r²SCAN+rVV10 gives rhombohedral SSb2Se2 [#166] an average vibrational frequency of the antimony atoms of 93 cm-1, an average vibrational frequency of the selenium atoms of 119 cm-1 and an average vibrational frequency of the sulfur atoms of 170 cm-1.
r²SCAN+U gives monoclinic MoO4Zr [#12] an average vibrational frequency of the zirconium atoms of 207 cm-1, an average vibrational frequency of the molybdenum atoms of 238 cm-1 and an average vibrational frequency of the oxygen atoms of 431 cm-1.
r²SCAN+rVV10 gives cubic Cl6Cs2Re [#225] an average vibrational frequency of the cesium atoms of 60 cm-1, an average vibrational frequency of the rhenium atoms of 134 cm-1 and an average vibrational frequency of the chlorine atoms of 181 cm-1.
r2SCAN meta-GGA gives Hf3Nb2Ga3 [P63/mcm] an average vibrational frequency of the hafnium atoms of 115 cm-1, an average vibrational frequency of the niobium atoms of 185 cm-1 and an average vibrational frequency of the gallium atoms of 185 cm-1.
r2SCAN meta-GGA predicts that AgCuSc2O4 [P-6m2] has an average vibrational frequency of the silver atoms of 108 cm-1, an average vibrational frequency of the copper atoms of 155 cm-1, an average vibrational frequency of the scandium atoms of 273 cm-1 and an average vibrational frequency of the oxygen atoms of 446 cm-1.
r²SCAN+rVV10 gives Ag2In2Te3S [C2] an average vibrational frequency of the silver atoms of 74 cm-1, an average vibrational frequency of the indium atoms of 117 cm-1, an average vibrational frequency of the tellurium atoms of 109 cm-1 and an average vibrational frequency of the sulfur atoms of 242 cm-1.
r²SCAN+U gives tetragonal MgMnO8Se2 [#119] an average vibrational frequency of the magnesium atoms of 204 cm-1, an average vibrational frequency of the manganese atoms of 174 cm-1, an average vibrational frequency of the selenium atoms of 341 cm-1 and an average vibrational frequency of the oxygen atoms of 444 cm-1.
r²SCAN+rVV10 gives rhombohedral Br6Na2Te [#148] an average vibrational frequency of the sodium atoms of 148 cm-1, an average vibrational frequency of the tellurium atoms of 136 cm-1 and an average vibrational frequency of the bromine atoms of 94 cm-1.
r2SCAN meta-GGA predicts that Y2Si4CN6 [P21/c] has an average vibrational frequency of the yttrium atoms of 171 cm-1, an average vibrational frequency of the silicon atoms of 514 cm-1, an average vibrational frequency of the carbon atoms of 738 cm-1 and an average vibrational frequency of the nitrogen atoms of 595 cm-1.
r²SCAN+rVV10 predicts that K2LaCl5 [Pnma] has an average vibrational frequency of the potassium atoms of 112 cm-1, an average vibrational frequency of the lanthanum atoms of 115 cm-1 and an average vibrational frequency of the chlorine atoms of 149 cm-1.
r²SCAN+rVV10 predicts that Zn2GaCr3Te8 [R-3m] has an average phonon frequency of 138 cm-1, a Debye temperature from the mean phonon frequency of 265 K, a largest gap in the vibrational density of states (VDOS) of 11 cm-1, a zero-point energy (ZPE) of 25.7 meV/atom and a heat capacity per unit mass at constant volume and 298 K of 0.243 kJ/(kg K).
r2SCAN meta-GGA gives orthorhombic Ge2O5Sr [#64] an average vibrational frequency of the strontium atoms of 119 cm-1, an average vibrational frequency of the germanium atoms of 292 cm-1 and an average vibrational frequency of the oxygen atoms of 477 cm-1.
r2SCAN meta-GGA predicts that NaSr2IO6 [P21/c] has an average vibrational frequency of the sodium atoms of 240 cm-1, an average vibrational frequency of the strontium atoms of 129 cm-1, an average vibrational frequency of the iodine atoms of 282 cm-1 and an average vibrational frequency of the oxygen atoms of 429 cm-1.
r2SCAN meta-GGA predicts that ZnO2 [Pa-3] has an average vibrational frequency of the zinc atoms of 178 cm-1 and an average vibrational frequency of the oxygen atoms of 450 cm-1.
r2SCAN meta-GGA predicts that boron subarsenide (AsB6) has an average vibrational frequency of the boron atoms of 716 cm-1 and an average vibrational frequency of the arsenic atoms of 260 cm-1.
r2SCAN meta-GGA predicts that monoclinic BeF4Sr [#14] has an average vibrational frequency of the strontium atoms of 131 cm-1, an average vibrational frequency of the beryllium atoms of 733 cm-1 and an average vibrational frequency of the fluorine atoms of 299 cm-1.
r²SCAN+U+rVV10 gives hexagonal I3Mo [#193] an average vibrational frequency of the molybdenum atoms of 159 cm-1 and an average vibrational frequency of the iodine atoms of 88 cm-1.
r2SCAN meta-GGA predicts that orthorhombic MgO6Ta2 [#31] has an average vibrational frequency of the magnesium atoms of 281 cm-1, an average vibrational frequency of the tantalum atoms of 178 cm-1 and an average vibrational frequency of the oxygen atoms of 455 cm-1.
r2SCAN meta-GGA gives BaP2O6 [P21/c] an average vibrational frequency of the barium atoms of 97 cm-1, an average vibrational frequency of the phosphorus atoms of 631 cm-1 and an average vibrational frequency of the oxygen atoms of 515 cm-1.
r2SCAN meta-GGA predicts that Na4(AsO4)(OH) [Pnma] has an average vibrational frequency of the sodium atoms of 192 cm-1, an average vibrational frequency of the hydrogen atoms of 1608 cm-1, an average vibrational frequency of the arsenic atoms of 326 cm-1 and an average vibrational frequency of the oxygen atoms of 403 cm-1.
r2SCAN meta-GGA gives cubic double perovskite AlNbO6Sr2 an average vibrational frequency of the strontium atoms of 132 cm-1, an average vibrational frequency of the aluminum atoms of 406 cm-1, an average vibrational frequency of the niobium atoms of 273 cm-1 and an average vibrational frequency of the oxygen atoms of 428 cm-1.
r²SCAN+rVV10 predicts that cubic Cl6Cs2Ti [#225] has an average vibrational frequency of the cesium atoms of 59 cm-1, an average vibrational frequency of the titanium atoms of 243 cm-1 and an average vibrational frequency of the chlorine atoms of 167 cm-1.
r2SCAN meta-GGA predicts that monoclinic S6Si2Sn [#15] has an average vibrational frequency of the tin atoms of 138 cm-1, an average vibrational frequency of the silicon atoms of 385 cm-1 and an average vibrational frequency of the sulfur atoms of 247 cm-1.
r2SCAN meta-GGA gives monoclinic Mg2O7V2 [#12] an average vibrational frequency of the magnesium atoms of 286 cm-1, an average vibrational frequency of the vanadium atoms of 403 cm-1 and an average vibrational frequency of the oxygen atoms of 438 cm-1.
r2SCAN meta-GGA gives orthorhombic O7Ru2Sr3 [#68] an average vibrational frequency of the strontium atoms of 130 cm-1, an average vibrational frequency of the ruthenium atoms of 249 cm-1 and an average vibrational frequency of the oxygen atoms of 373 cm-1.
r2SCAN meta-GGA gives double perovskite IrLa2LiO6 an average vibrational frequency of the lithium atoms of 342 cm-1, an average vibrational frequency of the lanthanum atoms of 122 cm-1, an average vibrational frequency of the iridium atoms of 192 cm-1 and an average vibrational frequency of the oxygen atoms of 398 cm-1.
r2SCAN meta-GGA predicts that monoclinic Al2CrCuS8Ti2 [#8] has an average vibrational frequency of the copper atoms of 142 cm-1, an average vibrational frequency of the aluminum atoms of 286 cm-1, an average vibrational frequency of the chromium atoms of 219 cm-1, an average vibrational frequency of the titanium atoms of 220 cm-1 and an average vibrational frequency of the sulfur atoms of 272 cm-1.
r2SCAN meta-GGA gives orthorhombic CoPd2 [#71] an average vibrational frequency of the cobalt atoms of 165 cm-1 and an average vibrational frequency of the palladium atoms of 151 cm-1.
r2SCAN meta-GGA predicts that monoclinic BaO3Sn2 [#5] has an average vibrational frequency of the barium atoms of 94 cm-1, an average vibrational frequency of the tin atoms of 141 cm-1 and an average vibrational frequency of the oxygen atoms of 365 cm-1.
r2SCAN meta-GGA gives hexagonal N2WZn [#186] an average phonon frequency of 395 cm-1, a Debye temperature from the mean phonon frequency of 757 K, a largest gap in the vibrational density of states (VDOS) of 172 cm-1, a zero-point energy (ZPE) of 73.4 meV/atom and a heat capacity per unit mass at constant volume and 298 K of 0.261 kJ/(kg K).
r2SCAN meta-GGA predicts that hexagonal Al11InO17 [#194] has an average vibrational frequency of the indium atoms of 48 cm-1, an average vibrational frequency of the aluminum atoms of 448 cm-1 and an average vibrational frequency of the oxygen atoms of 521 cm-1.
r2SCAN meta-GGA predicts that Na2CaP2O7 [P-1] has an average vibrational frequency of the sodium atoms of 173 cm-1, an average vibrational frequency of the calcium atoms of 225 cm-1, an average vibrational frequency of the phosphorus atoms of 638 cm-1 and an average vibrational frequency of the oxygen atoms of 501 cm-1.